* aluminium arsenide (AlAs) (space group F-43m), O_As at the Al core of the 30° Shockley partial dislocation, Burgers vector 1/6⟨112⟩, line along ⟨110⟩, glide plane (111), core structure: glide set, with its core atoms paired along the line, one defect per 16.1 Å of line: r2SCAN (remark: not checked against measurements) bulk defect level (+1/0) above Ev 1.14 eV, bulk defect level (0/-1) above Ev 1.29 eV